formula	case	functional	remark	result
SiHMe3 adsorbed on bare Mo(110)	0.89 intact molecules per nm²	r²SCAN+rVV10	at best metastable, as a reacted form is lower in r2SCAN+rVV10	net Bader charge on the adsorbate -0.09 e; work function change on adsorption -0.64 eV
CHCHCHC on Co(0001)	-	rev-vdW-DF2	-	net Bader charge on the adsorbate -0.96 e; work function change on adsorption (one adsorbate per 0.85 nm²) -0.60 eV; highest harmonic wavenumber of the adsorbate 3060 cm-1
ZnEt2 adsorbed on Ru(0001), with a quarter layer of O in hcp hollows (2×2)	0.57 intact molecules per nm²	r²SCAN+rVV10	at best metastable, as a reacted form is lower in r2SCAN+rVV10	net Bader charge on the adsorbate 0.13 e; work function change on adsorption -0.43 eV
Mo(NMe2)4 adsorbed on TiN(111), with a full layer of NH in the places of the next N	coverage 1.08 per nm², intact	r²SCAN+rVV10	an idealized termination	net Bader charge on the adsorbate 0.01 e; work function change on adsorption -0.12 eV
CNH2/TiSi(210) (Si termination, lattice parameters b < c < a)	-	rev-vdW-DF2	-	net Bader charge on the adsorbate -1.28 e; work function change on adsorption (one adsorbate per 0.97 nm²) -0.58 eV; highest harmonic wavenumber of the adsorbate 3425 cm-1
Mo(CO)6 adsorbed on Si(100)-(2×1), with one Cl on each dimer atom	coverage 0.85 per nm², intact	r²SCAN+rVV10	-	net Bader charge on the adsorbate -0.01 e; vacuum level shift on adsorption 0.01 eV
Al(OEt)3 adsorbed on bare Cu(111)	0.67 intact molecules per nm²	r²SCAN+rVV10	-	net Bader charge on the adsorbate 0.01 e; work function change on adsorption -0.51 eV
acetone adsorbed on bare C54-TiSi2(001)	0.64 intact molecules per nm²	r²SCAN+rVV10	the thin slab distorts; the surface is metastable, as it has a lower form	net Bader charge on the adsorbate -1.51 e; work function change on adsorption -0.22 eV
Hf(OEt)4 adsorbed on amorphous SiO2 with 2.1 OSiMe3 and 2.1 OH per nm²	coverage 0.69 per nm², intact	r²SCAN+rVV10	one small patch, and a learned potential made the glass; the surface is metastable, as it has a lower form	net Bader charge on the adsorbate 0.00 e; vacuum level shift on adsorption -0.02 eV
AlMe3 adsorbed on chlorinated monoclinic HfO2(-111), with 2.3 terminal Cl and 6.9 bridging Cl per nm²	coverage 0.76 per nm², intact	r²SCAN+rVV10	-	net Bader charge on the adsorbate 0.01 e; vacuum level shift on adsorption 0.45 eV
CH3CNHCH on Rh(111)	-	rev-vdW-DF2	-	net Bader charge on the adsorbate -0.06 e; work function change on adsorption (one adsorbate per 1.01 nm²) -1.21 eV; highest harmonic wavenumber of the adsorbate 3332 cm-1
acetic acid on the clean RuAl(110) surface	1.00 intact molecules per nm²	r²SCAN+rVV10	-	net Bader charge on the adsorbate -0.75 e; work function change on adsorption -0.70 eV
N2H4 on Ir(111) in the presence of preadsorbed acac (3.1 ligands/nm²)	1.61 nm² cell, acac: acetylacetonate	rev-vdW-DF2	the layer rearranges into a higher form than its reference, and a lower one may exist; the layer has a lower arrangement that the search missed; the search may have missed a lower arrangement of the layer	net Bader charge on the adsorbate 0.39 e; work function change on adsorption 0.10 eV; highest harmonic wavenumber of the adsorbate 3365 cm-1
SiI2CH2CHCH2 adsorbed on Si-terminated PtSi(011) (axes b < a < c)	-	rev-vdW-DF2	-	net Bader charge on the adsorbate -0.94 e; work function change on adsorption (one adsorbate per 1.58 nm²) -0.56 eV; highest harmonic wavenumber of the adsorbate 2980 cm-1
methyl alcohol adsorbed on an uncovered tungsten (110) surface	0.88 intact molecules per nm²	r²SCAN+rVV10	-	net Bader charge on the adsorbate 0.00 e; work function change on adsorption -0.81 eV
TiBr2 adsorbed on Al-terminated γ-TiAl(110)	-	rev-vdW-DF2	-	net Bader charge on the adsorbate -0.40 e; work function change on adsorption (one adsorbate per 1.37 nm²) 0.18 eV; highest harmonic wavenumber of the adsorbate 297 cm-1